Compound	Case	Method	Remark	Electron affinity (EA) [eV]
LaFI2	atomically thin sheet, two monolayers stacked with a 180° twist, iodine above lanthanum	HSE12	-	3.24
HfSSe	atomically thin sheet, bilayer, parallel stacking, Se over S	DFT (LDA)	doubtful	5.32
Mg2Ga2S5	atomically thin sheet, bilayer, parallel stacking, S over Ga	HISS	-	3.47
BSe	sheet, two layers, turned 180°, Se over Se	rVV10	-	3.25
Ca2In2S5	sheet, two layers, turned 180°, S over S	DFT (LDA)	-	5.20
CaMgSbI	atomically thin sheet, two monolayers stacked with a 180° twist, iodine above calcium	HSE06+D3	-	3.49
NpO2F2	sheet, two layers, parallel, O over F	HSE03	-	6.24
CdBr2	atomically thin sheet, bilayer, one layer rotated by 180°, Br directly above Br	DFT (LDA)	-	4.22